| formula | symmetry | system | theory | remark | result |
|---|---|---|---|---|---|
| monoclinic ZrO2 | P21/c | N on O's site, charge 0, spin 1/2, on the O site with 3 Zr at a mean 2.09 Å, about C1 symmetry, nucleus: Zr with 6 O at 2.04 to 2.27 Å and 1 N at 2.20 Å, 2.2 Å from the atom with the most spin | r²SCAN on HSE06 geometries | this charge is never the stable one; the isotropic part lacks core polarization; in a test radical the isotropic part was over 25% off the all-electron value | ⁹¹Zr anisotropic hyperfine coupling constant b (A∥ = a + 2b) 0.58 MHz |
| amorphous SrTiO3 | - | reaction Sr-O + H2O → Sr-OH + H-O of one molecule with one Sr-O bond, at one 2.76 Å bond picked for a low transition state, with the attacked Sr bonded to 7 O, and the leaving O to 2 Ti and 2 Sr at angles of 93°, 95° and 135° to the bond, in the product | r²SCAN+rVV10 | a learned potential made the glass; other bonds change too; the attacked bond doesn't fully break | atoms-in-molecules (AIM) charge on the Sr undergoing attack 1.65 e; q_Bader(leaving O) -1.39 e; q_Bader(O of the molecule) -1.37 e; Bader charge q(H) of the transferred atom 0.62 e |